{"compound": "SiO₂(101) surface (α-cristobalite) bearing 4.9 OH/nm² as single silanols", "system": "reaction O-Hf(NEtMe)3* + MeNH2 → O-Hf(NHMe)(NEtMe)2* + HNEtMe (co-reactant's ligand exchange; following O-H* + Hf(NEtMe)4 → O-Hf(NEtMe)3* + HNEtMe; the grafted Hf is bonded to one O and one OH of the surface), 1.63 nm² slab cell", "method": "transition-state theory on RPBE//r2SCAN+rVV10", "remark": "r2SCAN+rVV10 missed its lab check on barriers; a barrierless path may exist; a lower path may exist", "log10 k_ads→TS (k in s⁻¹) at 100 °C": 0.9, "log10 k_ads→TS (k in s⁻¹) at 200 °C": 3.5, "log10 k_ads→TS (k in s⁻¹) at 300 °C": 5.1, "log10 k_ads→TS (k in s⁻¹) at 400 °C": 6.3}
{"compound": "otherwise clean Si0.5Ge0.5(001)-2×1, strained to the lattice of Si (−2.0%)", "system": "reaction H* + H* → H2(g) (recombinative desorption) at the two atoms of one dimer (Si-H and Si-H), 2.36 nm² cell", "method": "transition-state theory on rev-vdW-DF2//r2SCAN+rVV10", "remark": "r2SCAN+rVV10 missed its lab check on barriers; one random arrangement of the alloy", "log10(k/s⁻¹) at 400 °C": -3.1, "log10(k/s⁻¹) at 600 °C": 0.7, "log10(k/s⁻¹) at 800 °C": 3.1, "log10(k/s⁻¹) at 1000 °C": 4.8}
{"compound": "H-terminated Si(110) with one H per top-layer Si atom", "system": "reaction Si-H* + MoO2Cl2 → Si-MoO2Cl* + HCl (ligand exchange on a hydrogen-ended surface), 1.25 nm² slab cell", "method": "transition-state theory on HSE06-D3(BJ)//r2SCAN+rVV10 with a ωB97M-V cluster correction", "remark": "not checked against measurements", "log10 k_ads→TS (k in s⁻¹) at 300 °C": -3.6, "log10 k_ads→TS (k in s⁻¹) at 400 °C": -1.2}
{"compound": "H-terminated Ge(001)-(2×1) except at the reaction site", "system": "reaction SiH2CH3* → SiH* + CH4(g) (elimination from an adsorbed fragment; the group's CH3 leaves with one of its own H atoms) at the two atoms of one dimer (Ge-SiH2CH3 and Ge-H), 2.56 nm² slab cell", "method": "transition-state theory on ωB97M-V//r2SCAN+rVV10", "remark": "not checked against measurements", "base-10 logarithm of the rate constant (s⁻¹) at 300 °C, with the start of the path as the reference state": -12.4, "base-10 logarithm of the rate constant (s⁻¹) at 400 °C, with the start of the path as the reference state": -8.6, "base-10 logarithm of the rate constant (s⁻¹) at 500 °C, with the start of the path as the reference state": -5.8}